First-principles data

With r2SCAN, we obtain for rhombohedral BaPb2 (R-3m, #166) a B0 of 29 GPa.
With AMSET without the carriers' screening of phonons (r2SCAN's bands fitted to HSE06's, with spin-orbit coupling), we obtain for CsInTe2 (I-42d) (temperature: 300, bands: hse06, carriers: electrons, doping: 19) a μn at 300 K from AMSET of 38 cm² V⁻¹ s⁻¹, an AMSET-calculated n-type mobility at 300 K along the axis with the second-highest mobility of 42 cm² V⁻¹ s⁻¹, a relative contribution of polar optical phonons to electron scattering in the pure crystal at 300 K of 96 %, an electron POP scattering rate at 300 K (undoped crystal) of 127.8 per ps, an AMSET-calculated mobility at 300 K for an electron concentration of 10¹⁹ cm⁻³ of 30 cm² V⁻¹ s⁻¹ and an electrical conductivity at an electron concentration of 10¹⁹ cm⁻³ and 300 K (AMSET) of 48 S/cm.